Simulation summary

## low-cristobalite SiO2 (101) facet terminated by single silanols at 4.9/nm², C atom (in C6H20HfN3O3Zr; bonded to 3 H and N; one of 6 alike) of the adsorbed product of the step Zr-O-H* + Hf(NMe2)4 → Zr-O-Hf(NMe2)3* + HNMe2 (earlier: ZrCl4 binds at O-H and loses Cl as HCl, then H2O replaces the grafted group's Cl with OH, releasing HCl (three times)), coverage 0.61 × 10¹⁴ cm⁻²
HSE06 ΔSCF on r2SCAN+rVV10 geometries results
remark: not checked against measurements; the product may have lower forms
carbon 1s core-electron binding-energy shift relative to C bonded to 3 H and N in gaseous Hf(NMe2)4, averaged over 8 such atoms: -0.17 eV